Simulation summary

Ni2PtCo3 in P3m1, (11-20) face, 6.4 Å thick / r2SCAN / ⟨d_NN⟩: 2.378 Å / vertical distance between the film's topmost and bottommost nuclei: 5.452 Å / minimum distance between any two atoms: 2.291 Å
Cu4Ni3CoMo2Nb6 in Fmm2 / r2SCAN / mean interatomic distance between nickel and its 14 nearest neighbouring atoms: 2.804 Å
Ag4Au3 in C2/m, (001) face, 12.5 Å thick / r²SCAN-L / work function Φ: 4.36 eV
Zn2HgS2Te in Imm2, (100) face, 6.0 Å thick / HISS+SOC / calculated E_g (direct): 2.796 eV